Simulation summary

compound, system, method, remark, result
reaction Ni(CH2CHCH2)(Cp)* → Ni(cyclo[CCHCHCHCH])(CH2CHCH2)* + H* on Al/Ni-terminated NiAl(110), -, r2SCAN+rVV10//rev-vdW-DF2, the same calculation in rev-vdW-DF2 missed its lab check, "reaction barrier measured from the adsorbed reactant 0.69 eV; E_a,app (from the gas-phase reactant) 0.02 eV"
loss of one ligand from Al(N(CH3)2)3* to form Al(N(CH3)2)2* and N(CH3)2* on aluminum/scandium-terminated Al3Sc(111), -, optB88-vdW//rev-vdW-DF2, the same calculation in rev-vdW-DF2 missed its lab check, "reaction barrier measured from the adsorbed reactant 0.54 eV; E_a,app (from the gas-phase reactant) -1.59 eV"
scission of surface-bound CHCN into surface-bound CH and CN on Cu(111), -, optB88-vdW//rev-vdW-DF2, the same calculation in rev-vdW-DF2 missed its lab check, reaction barrier measured from the adsorbed reactant 1.49 eV
the reaction Si2Cl6* → 2 SiCl3* on Ni/Si-terminated NiSi(111), -, r2SCAN+rVV10//rev-vdW-DF2, "the same calculation in rev-vdW-DF2 missed its lab check; only an estimate, as no saddle converged", "reaction barrier measured from the adsorbed reactant 0.75 eV; E_a,app (from the gas-phase reactant) 0.18 eV"
RhO2* → RhO* + O* on Rh(111), -, optB88-vdW//rev-vdW-DF2, the same calculation in rev-vdW-DF2 missed its lab check, reaction barrier measured from the adsorbed reactant 0.24 eV
*Si2Cl6 → *SiCl2SiCl3 + *Cl on TaSi2(10-12) (Si-terminated), -, rev-vdW-DF2, this method missed its lab check, "reaction barrier measured from the adsorbed reactant 0.31 eV; E_a,app (from the gas-phase reactant) -0.21 eV"
the reaction Mo(Cp)* → Mo(cyclo[CCHCHCHCH])* + H* on Mo(110), -, optB88-vdW//rev-vdW-DF2, "the same calculation in rev-vdW-DF2 missed its lab check; the barrier may be too low, as DFT didn't follow the whole path", reaction barrier measured from the adsorbed reactant 0.74 eV
elementary step Mo(NH3)F* → Mo(NH2)F* + H* on β-Mo2N(001) (Mo/N termination), -, r2SCAN+rVV10//rev-vdW-DF2, the same calculation in rev-vdW-DF2 missed its lab check, reaction barrier measured from the adsorbed reactant 0.71 eV
CH3C(CH)C(CH2)CH2* → CH3C(C)C(CH2)CH2* + H* on Ru(10-15), -, rev-vdW-DF2, this method missed its lab check, reaction barrier measured from the adsorbed reactant 0.16 eV
the reaction Ta(HN(CH3)2)(N(CH3)2)4N* → Ta(N(CH3)2)4N* + HN(CH3)2* on N-terminated ε-TaN(10-11), -, optB88-vdW//rev-vdW-DF2, the same calculation in rev-vdW-DF2 missed its lab check, reaction barrier measured from the adsorbed reactant 0.19 eV
surface reaction CH2NCH* → CH2NC* + H* on the Si-terminated IrSi(011) surface (axes b < a < c), -, r2SCAN+rVV10//rev-vdW-DF2, the same calculation in rev-vdW-DF2 missed its lab check, reaction barrier measured from the adsorbed reactant 0.79 eV
SiF4* → SiF3* + F* on Ir(111), -, optB88-vdW//rev-vdW-DF2, the same calculation in rev-vdW-DF2 missed its lab check, "reaction barrier measured from the adsorbed reactant 1.00 eV; E_a,app (from the gas-phase reactant) 0.70 eV"
SiF2I* → SiF2* + I* on the Si-terminated (10-11) surface of hexagonal MoSi2, -, r2SCAN+rVV10//rev-vdW-DF2, the same calculation in rev-vdW-DF2 missed its lab check; the surface itself rearranges, reaction barrier measured from the adsorbed reactant 0.28 eV
"splitting of adsorbed SiClN(C(CH3)(NCH3))(CH3) into surface-bound SiCl and N,N'-dimethylacetamidinate fragments on the CsCl-type RuSi(110) face terminated by both ruthenium and silicon", "Me-amd: N,N'-dimethylacetamidinate", rev-vdW-DF2, this method missed its lab check, reaction barrier measured from the adsorbed reactant 0.46 eV
scission of surface-bound CH3CCCCH2 into surface-bound CH3CC and CH2C on the Al/Rh termination of RhAl(110), -, optB88-vdW//rev-vdW-DF2, the same calculation in rev-vdW-DF2 missed its lab check, reaction barrier measured from the adsorbed reactant 1.31 eV
SiH2(ads) → SiH(ads) + H(ads) on Si-terminated C54-phase TiSi2(111), -, optB88-vdW//rev-vdW-DF2, the same calculation in rev-vdW-DF2 missed its lab check; the surface itself rearranges, reaction barrier measured from the adsorbed reactant 0.46 eV
the reaction CH3CC* → CH2CC* + H* on Ni-terminated δ-Ni2Si(100) (axes b < a < c), -, r2SCAN+rVV10//rev-vdW-DF2, the same calculation in rev-vdW-DF2 missed its lab check, reaction barrier measured from the adsorbed reactant 0.82 eV
BH2OH* → BHOH* + H* on W(110), -, optB88-vdW//rev-vdW-DF2, the same calculation in rev-vdW-DF2 missed its lab check, "reaction barrier measured from the adsorbed reactant 0.35 eV; E_a,app (from the gas-phase reactant) -1.83 eV"
*SiI3CH2CHCH2 → *CH2CHCH2 + *SiI3 on the Si-terminated (111) facet of NiSi2, -, RPBE//rev-vdW-DF2, "only an estimate, as no saddle converged; the reactant is unbound in this method, so this means little", reaction barrier measured from the adsorbed reactant 0.96 eV
SiClN(C(CH3)(NCH3))(CH3)_ad → SiN(C(CH3)(NCH3))(CH3)_ad + Cl_ad on CoSi2(111) (Si termination), -, RPBE//rev-vdW-DF2, -, reaction barrier measured from the adsorbed reactant 1.24 eV
"breakup of surface-bound SiI3 into an adsorbed SiI2 fragment and one iodine adatom on the scandium/silicon-terminated (010) face of ScSi (c the shortest axis, b the longest)", -, optB88-vdW//rev-vdW-DF2, the same calculation in rev-vdW-DF2 missed its lab check; the program warned about an electronic state; the saddle is mainly another motion than the bond's breaking; a reactant or product has no intact minimum; further bonds break past the saddle, reaction barrier measured from the adsorbed reactant 0.17 eV
dissociation of adsorbed SiClI3 into adsorbed SiClI2 and an adsorbed I atom on Si-terminated MnP-type RhSi(011) (axes b < a < c), -, rev-vdW-DF2, this method missed its lab check; a reactant or product has no intact minimum; further bonds break past the saddle, "reaction barrier measured from the adsorbed reactant 0.00 eV; E_a,app (from the gas-phase reactant) -0.96 eV"
ring cleavage of surface-bound cyclo[C(CH2CH3)(O)CHCHCHCH] to give the open-chain species CH3CH2C(O)CHCHCHCH* on Ni(111), -, rev-vdW-DF2, this method missed its lab check, reaction barrier measured from the adsorbed reactant 0.53 eV
elementary step CHNH2* + * → CHNH* + H* on θ-CuAl2(001) with Al termination, -, optB88-vdW//rev-vdW-DF2, the same calculation in rev-vdW-DF2 missed its lab check, reaction barrier measured from the adsorbed reactant 1.38 eV
*CH3CH2CH2CH → *CH3CH2CH2C + *H on RuAl(100) (Al-terminated), -, optB88-vdW//rev-vdW-DF2, the same calculation in rev-vdW-DF2 missed its lab check, reaction barrier measured from the adsorbed reactant 1.51 eV
reaction Ti(CH3CH(CH3)O)4(NH2)* → Ti(CH3CH(CH3)O)3(NH2)* + CH3CH(CH3)O* on N/Ti-terminated TiN(100), -, rev-vdW-DF2, this method missed its lab check, reaction barrier measured from the adsorbed reactant 1.30 eV